Simulation summary

Formula; Symmetry; Functional; Remark; ΔE_mix vs. P4mm Zr2Si2TeSe and P4mm Zr2Ge2TeSe [meV per atom]
ordered ZrSi0.25Ge0.75Te0.5Se0.5; Fmm2; SG4; doubtful: it relaxed to a cell whose proportions differ from the given one's by over 8%; 2.937
ordered ZrSi0.5Ge0.5Te0.5Se0.5; Pmm2; RPA@r2SCAN; -; 1.628